{"formula": "La8Ir3Au3N", "sg": "R-3m", "case": "197Au Mössbauer spectrum", "xc": "DFT (r2SCAN)", "quadrupole splitting ΔE_Q of Au [mm/s]": -0.87, "gold electric field gradient (V_zz) [×10²¹ V/m²]": -7.27, "Au quadrupolar asymmetry parameter η_Q": 0.91}
{"formula": "CaAuAl6", "sg": "No. 123", "case": "Mössbauer hyperfine parameters of 197Au", "xc": "DFT (r2SCAN)", "quadrupole splitting ΔE_Q of Au [mm/s]": -0.03, "gold electric field gradient (V_zz) [×10²¹ V/m²]": -0.26, "Au quadrupolar asymmetry parameter η_Q": 0.00}
{"formula": "2H delafossite AuAlO2", "case": "Mössbauer hyperfine parameters of 197Au", "xc": "DFT (r2SCAN)", "quadrupole splitting ΔE_Q of Au [mm/s]": -1.35, "gold electric field gradient (V_zz) [×10²¹ V/m²]": -12.7, "Au quadrupolar asymmetry parameter η_Q": 0.00}
{"formula": "Pd6Au2Sb", "sg": "No. 12", "case": "Mössbauer hyperfine parameters of 197Au", "xc": "DFT (r2SCAN)", "quadrupole splitting ΔE_Q of Au [mm/s]": -0.60, "gold electric field gradient (V_zz) [×10²¹ V/m²]": -5.62, "Au quadrupolar asymmetry parameter η_Q": 0.23}
{"formula": "Sr2CuIrO6", "sg": "No. 87", "case": "Mössbauer hyperfine parameters of 193Ir", "xc": "DFT (r2SCAN)", "quadrupole splitting ΔE_Q of Ir [mm/s]": -1.09, "iridium electric field gradient (V_zz) [×10²¹ V/m²]": -7.04, "Ir quadrupolar asymmetry parameter η_Q": 0.12}
{"formula": "Pd4AuZn5", "sg": "No. 123", "case": "Mössbauer hyperfine parameters of 197Au", "xc": "DFT (r2SCAN)", "quadrupole splitting ΔE_Q of Au [mm/s]": 0.99, "gold electric field gradient (V_zz) [×10²¹ V/m²]": 9.31, "Au quadrupolar asymmetry parameter η_Q": 0.00}
{"formula": "Cs3AuTe", "sg": "No. 11", "case": "Mössbauer hyperfine parameters of 197Au", "xc": "r²SCAN+rVV10", "quadrupole splitting ΔE_Q of Au [mm/s]": -2.87, "gold electric field gradient (V_zz) [×10²¹ V/m²]": -25.2, "Au quadrupolar asymmetry parameter η_Q": 0.67}
{"formula": "Y2Ir2Sn", "sg": "No. 15", "case": "Mössbauer hyperfine parameters of 193Ir", "xc": "DFT (r2SCAN)", "quadrupole splitting ΔE_Q of Ir [mm/s]": -3.68, "iridium electric field gradient (V_zz) [×10²¹ V/m²]": -21.1, "Ir quadrupolar asymmetry parameter η_Q": 0.92}
{"formula": "Zr4AuC2", "sg": "No. 63", "case": "Mössbauer hyperfine parameters of 197Au", "xc": "DFT (r2SCAN)", "quadrupole splitting ΔE_Q of Au [mm/s]": 3.33, "gold electric field gradient (V_zz) [×10²¹ V/m²]": 28.0, "Au quadrupolar asymmetry parameter η_Q": 0.87}
{"formula": "Sc2AuGa2", "sg": "P4/mbm", "case": "197Au Mössbauer spectrum", "xc": "DFT (r2SCAN)", "quadrupole splitting ΔE_Q of Au [mm/s]": 0.67, "gold electric field gradient (V_zz) [×10²¹ V/m²]": 6.34, "Au quadrupolar asymmetry parameter η_Q": 0.00}
{"formula": "LaPd2Au", "sg": "Pmma", "case": "197Au Mössbauer spectrum", "xc": "DFT (r2SCAN)", "quadrupole splitting ΔE_Q of Au [mm/s]": -1.52, "gold electric field gradient (V_zz) [×10²¹ V/m²]": -14.3, "Au quadrupolar asymmetry parameter η_Q": 0.05}
{"formula": "AgAu2Sn2", "sg": "No. 71", "case": "Mössbauer hyperfine parameters of 197Au", "xc": "DFT (r2SCAN)", "quadrupole splitting ΔE_Q of Au [mm/s]": 0.63, "gold electric field gradient (V_zz) [×10²¹ V/m²]": 5.83, "Au quadrupolar asymmetry parameter η_Q": 0.25}
{"formula": "Tl5AuCl8", "sg": "No. 82", "case": "Mössbauer hyperfine parameters of 197Au", "xc": "r²SCAN+rVV10", "quadrupole splitting ΔE_Q of Au [mm/s]": 0.17, "gold electric field gradient (V_zz) [×10²¹ V/m²]": 1.59, "Au quadrupolar asymmetry parameter η_Q": 0.00}
{"formula": "sodium hexanitroiridate(III) (Na3Ir(NO2)6)", "sg": "No. 166", "case": "Mössbauer hyperfine parameters of 193Ir", "xc": "DFT (r2SCAN)", "quadrupole splitting ΔE_Q of Ir [mm/s]": -0.15, "iridium electric field gradient (V_zz) [×10²¹ V/m²]": -0.96, "Ir quadrupolar asymmetry parameter η_Q": 0.00}
{"formula": "Hf4MnIr2", "sg": "No. 166", "case": "Mössbauer hyperfine parameters of 193Ir", "xc": "DFT (r2SCAN)", "quadrupole splitting ΔE_Q of Ir [mm/s]": -0.10, "iridium electric field gradient (V_zz) [×10²¹ V/m²]": -0.67, "Ir quadrupolar asymmetry parameter η_Q": 0.00}
{"formula": "La2Cu4AuGa3", "sg": "No. 115", "case": "Mössbauer hyperfine parameters of 197Au", "xc": "DFT (r2SCAN)", "quadrupole splitting ΔE_Q of Au [mm/s]": 2.33, "gold electric field gradient (V_zz) [×10²¹ V/m²]": 21.9, "Au quadrupolar asymmetry parameter η_Q": 0.00}
{"formula": "Pd14AuTe", "sg": "No. 38", "case": "Mössbauer hyperfine parameters of 197Au", "xc": "DFT (r2SCAN)", "quadrupole splitting ΔE_Q of Au [mm/s]": 1.75, "gold electric field gradient (V_zz) [×10²¹ V/m²]": 16.3, "Au quadrupolar asymmetry parameter η_Q": 0.29}
{"formula": "La6Au2ON", "sg": "No. 14", "case": "Mössbauer hyperfine parameters of 197Au", "xc": "r²SCAN+rVV10", "quadrupole splitting ΔE_Q of Au [mm/s]": 1.24, "gold electric field gradient (V_zz) [×10²¹ V/m²]": 11.4, "Au quadrupolar asymmetry parameter η_Q": 0.40}
{"formula": "BaAu6Al", "sg": "R-3m", "case": "197Au Mössbauer spectrum", "xc": "DFT (r2SCAN)", "quadrupole splitting ΔE_Q of Au [mm/s]": -1.30, "gold electric field gradient (V_zz) [×10²¹ V/m²]": -12.2, "Au quadrupolar asymmetry parameter η_Q": 0.17}
{"formula": "Tl3IrF6", "sg": "No. 71", "case": "Mössbauer hyperfine parameters of 193Ir", "xc": "DFT (r2SCAN)", "quadrupole splitting ΔE_Q of Ir [mm/s]": 0.79, "iridium electric field gradient (V_zz) [×10²¹ V/m²]": 4.93, "Ir quadrupolar asymmetry parameter η_Q": 0.49}
{"formula": "Ta2Ir2In", "sg": "No. 127", "case": "Mössbauer hyperfine parameters of 193Ir", "xc": "DFT (r2SCAN)", "quadrupole splitting ΔE_Q of Ir [mm/s]": -2.13, "iridium electric field gradient (V_zz) [×10²¹ V/m²]": -12.9, "Ir quadrupolar asymmetry parameter η_Q": 0.67}
{"formula": "B2 AuZn", "sg": "No. 221", "case": "Mössbauer hyperfine parameters of 197Au", "xc": "DFT (r2SCAN)", "quadrupole splitting ΔE_Q of Au [mm/s]": 0.01, "gold electric field gradient (V_zz) [×10²¹ V/m²]": 0.084, "Au quadrupolar asymmetry parameter η_Q": 0.00}
{"formula": "SrNiIrZn", "sg": "R3m", "case": "193Ir Mössbauer spectrum", "xc": "DFT (r2SCAN)", "quadrupole splitting ΔE_Q of Ir [mm/s]": 1.22, "iridium electric field gradient (V_zz) [×10²¹ V/m²]": 7.89, "Ir quadrupolar asymmetry parameter η_Q": 0.00}
{"formula": "Mg3IrIn", "sg": "P21/m", "case": "193Ir Mössbauer spectrum", "xc": "DFT (r2SCAN)", "quadrupole splitting ΔE_Q of Ir [mm/s]": -1.05, "iridium electric field gradient (V_zz) [×10²¹ V/m²]": -6.80, "Ir quadrupolar asymmetry parameter η_Q": 0.03}
{"formula": "Hf4IrBi2", "sg": "I4/mcm", "case": "193Ir Mössbauer spectrum", "xc": "DFT (r2SCAN)", "quadrupole splitting ΔE_Q of Ir [mm/s]": -0.24, "iridium electric field gradient (V_zz) [×10²¹ V/m²]": -1.54, "Ir quadrupolar asymmetry parameter η_Q": 0.00}
{"formula": "NiRuRhIr", "sg": "No. 160", "case": "Mössbauer hyperfine parameters of 193Ir", "xc": "DFT (r2SCAN)", "quadrupole splitting ΔE_Q of Ir [mm/s]": 0.63, "iridium electric field gradient (V_zz) [×10²¹ V/m²]": 4.08, "Ir quadrupolar asymmetry parameter η_Q": 0.00}
{"formula": "Sc5IrZn4", "sg": "No. 123", "case": "Mössbauer hyperfine parameters of 193Ir", "xc": "DFT (r2SCAN)", "quadrupole splitting ΔE_Q of Ir [mm/s]": -1.15, "iridium electric field gradient (V_zz) [×10²¹ V/m²]": -7.48, "Ir quadrupolar asymmetry parameter η_Q": 0.00}
{"formula": "La3Rh8Au", "sg": "No. 166", "case": "Mössbauer hyperfine parameters of 197Au", "xc": "DFT (r2SCAN)", "quadrupole splitting ΔE_Q of Au [mm/s]": -3.79, "gold electric field gradient (V_zz) [×10²¹ V/m²]": -35.7, "Au quadrupolar asymmetry parameter η_Q": 0.00}
{"formula": "YMnIrSi2", "sg": "No. 119", "case": "Mössbauer hyperfine parameters of 193Ir", "xc": "DFT (r2SCAN)", "quadrupole splitting ΔE_Q of Ir [mm/s]": 0.37, "iridium electric field gradient (V_zz) [×10²¹ V/m²]": 2.40, "Ir quadrupolar asymmetry parameter η_Q": 0.24}
{"formula": "Sc4AuGa3", "sg": "No. 123", "case": "Mössbauer hyperfine parameters of 197Au", "xc": "DFT (r2SCAN)", "quadrupole splitting ΔE_Q of Au [mm/s]": -0.12}
{"formula": "MnIrO4", "sg": "No. 65", "case": "Mössbauer hyperfine parameters of 193Ir", "xc": "DFT (r2SCAN)", "quadrupole splitting ΔE_Q of Ir [mm/s]": 3.62, "iridium electric field gradient (V_zz) [×10²¹ V/m²]": 21.7, "Ir quadrupolar asymmetry parameter η_Q": 0.71}
{"formula": "SrLaAuSe3", "sg": "No. 62", "case": "Mössbauer hyperfine parameters of 197Au", "xc": "r²SCAN+rVV10", "quadrupole splitting ΔE_Q of Au [mm/s]": -1.07, "gold electric field gradient (V_zz) [×10²¹ V/m²]": -9.11, "Au quadrupolar asymmetry parameter η_Q": 0.84}